Calculated properties

monoclinic ordered Ga1.5Al0.5O3 [Cm], neutral gallium vacancy (site 1 of 3), 30-atom host supercell, chemical potentials taken from the elemental phases / GGA-PBE / formation energy: 9.01 eV
tetragonal Ga2S2Te [I4_1md], neutral sulfur vacancy, 30-atom host supercell, chemical potentials taken from the elemental phases / GGA-PBE / formation energy: 2.10 eV